Calculated properties

formula  space group  case  theory  remark  result
RuWO₅  Pmma, No. 51  (100) face, 5.8 Å thick  PBEsol+DMFT  -  largest screened d-shell local moment in the paramagnetic phase 0.474 μ_B; instantaneous d-shell moment (maximum over sites) 1.657 μ_B; ratio of the quasiparticle effective mass to the band mass 1.259
tetragonal Cr₂B  -  (101) face, 6.5 Å thick  PBEsol+DMFT  -  largest screened d-shell local moment in the paramagnetic phase 0.492 μ_B; instantaneous d-shell moment (maximum over sites) 2.089 μ_B; ratio of the quasiparticle effective mass to the band mass 1.373
betaII-Li₂MnSiO₄  -  neutral oxygen-site vacancy (site 3 of 3), calculated in a cell of 32 atoms  PBEsol+DMFT  -  largest screened d-shell local moment in the paramagnetic phase 4.846 μ_B; instantaneous d-shell moment (maximum over sites) 4.862 μ_B
FePt5  P-62m  (10-10) surface, 16.5 Å film  PBEsol+DMFT  -  largest screened d-shell local moment in the paramagnetic phase 2.992 μ_B; instantaneous d-shell moment (maximum over sites) 3.118 μ_B
CoPdSb₂  P3̄m1, No. 164  (101̄0) face, 6.8 Å thick  PBEsol+DMFT  -  largest screened d-shell local moment in the paramagnetic phase 0.255 μ_B; instantaneous d-shell moment (maximum over sites) 1.404 μ_B; ratio of the quasiparticle effective mass to the band mass 1.258
SrRh₂Zn₂  I4/mmm, No. 139  (100) face, 4.3 Å thick  PBEsol+DMFT  -  largest screened d-shell local moment in the paramagnetic phase 0.088 μ_B; instantaneous d-shell moment (maximum over sites) 1.023 μ_B; ratio of the quasiparticle effective mass to the band mass 1.175
BaNb7O9  P4/mmm  Cd substituting for Nb (site 3 of 3), 14.3% Cd  PBEsol+DMFT  -  largest screened d-shell local moment in the paramagnetic phase 0.185 μ_B; instantaneous d-shell moment (maximum over sites) 1.591 μ_B
RuIrO₄  I4₁md, No. 109  -  PBEsol+DMFT  -  largest screened d-shell local moment in the paramagnetic phase 0.344 μ_B; instantaneous d-shell moment (maximum over sites) 1.497 μ_B; ratio of the quasiparticle effective mass to the band mass 1.253
langasite Ba₃Fe₃Si₂TaO₁₄  -  -  PBEsol+DMFT  not the ground state  largest screened d-shell local moment in the paramagnetic phase 4.688 μ_B; instantaneous d-shell moment (maximum over sites) 4.717 μ_B
Ta₂Pd  Fmmm, No. 69  -  PBEsol+DMFT  -  largest screened d-shell local moment in the paramagnetic phase 0.014 μ_B; instantaneous d-shell moment (maximum over sites) 0.794 μ_B; ratio of the quasiparticle effective mass to the band mass 1.005
MnCo₂Ge  Fm3̄m, No. 225  arsenic on the manganese site, 12.5% As substitution  PBEsol+DMFT  -  largest screened d-shell local moment in the paramagnetic phase 3.450 μ_B; instantaneous d-shell moment (maximum over sites) 3.619 μ_B
perovskite NaFeF₃  -  (100) face, 8.5 Å thick  PBEsol+DMFT  -  largest screened d-shell local moment in the paramagnetic phase 3.919 μ_B; instantaneous d-shell moment (maximum over sites) 3.929 μ_B
Mn₃Co₄Al  I4/mmm, No. 139  -  PBEsol+DMFT  -  largest screened d-shell local moment in the paramagnetic phase 3.285 μ_B; instantaneous d-shell moment (maximum over sites) 3.498 μ_B
CrFe₂Rh  I4/mmm, No. 139  (100) face, 3.6 Å thick  PBEsol+DMFT  -  largest screened d-shell local moment in the paramagnetic phase 3.432 μ_B; instantaneous d-shell moment (maximum over sites) 3.724 μ_B
Mn₅Ni  P6̄2m, No. 189  -  PBEsol+DMFT  -  largest screened d-shell local moment in the paramagnetic phase 0.471 μ_B; instantaneous d-shell moment (maximum over sites) 2.093 μ_B; ratio of the quasiparticle effective mass to the band mass 1.557
FePtCu₂  I4̄m2, No. 119  -  PBEsol+DMFT  -  largest screened d-shell local moment in the paramagnetic phase 2.664 μ_B; instantaneous d-shell moment (maximum over sites) 2.828 μ_B